{"compound": "4H-SiC", "space_group": "P63mc", "system": "Co migration by the interstitial mechanism, path: the lowest for long-range travel within one plane, charge 0", "method": "DFT (r2SCAN)", "remark": "the supercell may bias an open shell's anisotropy; not checked against measurements", "strain derivative of the migration barrier for biaxial strain in the (001) plane (tensile positive) [meV/%]": -133, "minimum strain derivative of the migration barrier over orientations, uniaxial stress along [100] (tensile strain positive) [meV/%]": -123, "(∂E_m/∂ε)_max over orientations, uniaxial stress along [100], tension positive [meV/%]": 28}
{"compound": "ordered Hf₀.₅Zr₀.₅O₂", "space_group": "Pc", "system": "Fe interstitial migration, an ordered alloy, path: the lowest for long-range travel along one line, charge +3", "method": "DFT (r2SCAN)", "remark": "a change of spin could lower the barrier; a rival form or path lies close; the supercell may bias an open shell's anisotropy; not checked against measurements", "strain derivative of the migration barrier for biaxial strain in the (001) plane (tensile positive) [meV/%]": 63, "slope of the hopping barrier versus tensile strain for uniaxial loading along [100] [meV/%]": 46}
{"compound": "beta-Si₃N₄", "space_group": "P6₃/m", "system": "Cr interstitial migration, path: the lowest for long-range travel along one line, charge +2", "method": "hybrid DFT (HSE06)", "remark": "the supercell may bias an open shell's anisotropy; not checked against measurements", "strain derivative of the migration barrier for biaxial strain in the (001) plane (tensile positive) [meV/%]": -34, "minimum strain derivative of the migration barrier over orientations, uniaxial stress along [100] (tensile strain positive) [meV/%]": -43, "(∂E_m/∂ε)_max over orientations, uniaxial stress along [100], tension positive [meV/%]": 33}
{"compound": "monoclinic HfO₂", "space_group": "P2₁/c", "system": "Mn interstitial migration, path: the lowest for long-range travel along one line, charge +2", "method": "DFT-PBEsol", "remark": "a change of spin could lower the barrier; the supercell may bias an open shell's anisotropy; not checked against measurements", "strain derivative of the migration barrier for biaxial strain in the (001) plane (tensile positive) [meV/%]": -2, "slope of the hopping barrier versus tensile strain for uniaxial loading along [100] [meV/%]": -35}
{"compound": "hafnon (HfSiO₄)", "system": "Ti interstitial migration, path: the lowest for long-range travel along one line, charge +2", "method": "hybrid DFT (HSE06)", "remark": "the supercell may bias an open shell's anisotropy; not checked against measurements", "strain derivative of the migration barrier for biaxial strain in the (001) plane (tensile positive) [meV/%]": -82, "minimum strain derivative of the migration barrier over orientations, uniaxial stress along [100] (tensile strain positive) [meV/%]": -44, "(∂E_m/∂ε)_max over orientations, uniaxial stress along [100], tension positive [meV/%]": -34}
{"compound": "monoclinic ZrO₂", "system": "Cr interstitial migration, path: the lowest for long-range travel along one line, charge +3", "method": "hybrid DFT (HSE06)", "remark": "a rival form or path lies close; the supercell may bias an open shell's anisotropy; not checked against measurements", "strain derivative of the migration barrier for biaxial strain in the (001) plane (tensile positive) [meV/%]": -68, "slope of the hopping barrier versus tensile strain for uniaxial loading along [100] [meV/%]": 49}
{"compound": "bixbyite In₂O₃", "system": "Cu interstitial migration, path: the lowest for long-range travel, charge +2", "method": "DFT-PBEsol", "remark": "a rival form or path lies close; the supercell may bias an open shell's anisotropy; not checked against measurements", "biaxial strain sensitivity of the activation energy for migration, (001) plane, tension positive, signed minimum over orientations [meV/%]": -58, "strain derivative of the migration barrier for biaxial strain in the (001) plane (tensile positive), maximum over orientations [meV/%]": -25, "minimum strain derivative of the migration barrier over orientations, uniaxial stress along [110] (tensile strain positive) [meV/%]": -37, "(∂E_m/∂ε)_max over orientations, uniaxial stress along [110], tension positive [meV/%]": 0}
{"compound": "wurtzite GaN", "space_group": "P63mc", "system": "Ni migration by the interstitial mechanism, path: the lowest for long-range travel within one plane, charge +2", "method": "DFT-PBEsol", "remark": "a rival form or path lies close; the supercell may bias an open shell's anisotropy; not checked against measurements", "strain derivative of the migration barrier for biaxial strain in the (001) plane (tensile positive) [meV/%]": -56, "minimum strain derivative of the migration barrier over orientations, uniaxial stress along [100] (tensile strain positive) [meV/%]": -38, "(∂E_m/∂ε)_max over orientations, uniaxial stress along [100], tension positive [meV/%]": 19}